DFT results

formula & case & method & remark & distance from Ta to its nearest bonded N neighbour [Å] & longest Ta–N bond [Å] & distance from Ta to the nearest Cl atom of the adsorbate [Å] & longest Ta–Cl bond length to the adsorbate [Å] \\
\hline
bare θ-TaN(0001), ending in Ta & surface Ta atom (bonded to 3 N, and to 2 Cl of the adsorbate; level with the adsorbate-free surface's top heavy atom) beside reacted MoO2Cl2 (split into ClMo (on Ta), 2 × O (on Ta) and Cl (on Ta)), coverage 1.12 per nm² & r²SCAN+rVV10 & the surface is metastable, as it has a lower form; other products may be lower & 2.24 & 2.26 & 2.54 & 2.62 \\